Task: estimate the HSE06 result for isolated tantalum adatom on an unsupported 2H-WSe2 monolayer (remark: the same atoms are lower as another defect; not checked against measurements).
Answer: binding energy of the free neutral atom to the sheet (positive if bound) 1.91 eV

Task: estimate the r2SCAN+rVV10 result for isolated yttrium adatom on an unsupported 2H-MoS2 monolayer (remark: the same atoms are lower as another defect; not checked against measurements).
Answer: binding energy of the free neutral atom to the sheet (positive if bound) 2.68 eV

Task: estimate the rev-vdW-DF2 result for an adatom of W on free-standing monolayer WS2 (2H) under 2% biaxial compression (remark: the same atoms are lower as another defect; not checked against measurements).
Answer: binding energy of the free neutral atom to the sheet (positive if bound) 1.58 eV

Task: estimate the rev-vdW-DF2 result for isolated ruthenium adatom on an unsupported 2H-MoSe2 monolayer (remark: the same atoms are lower as another defect; not checked against measurements).
Answer: binding energy of the free neutral atom to the sheet (positive if bound) 2.81 eV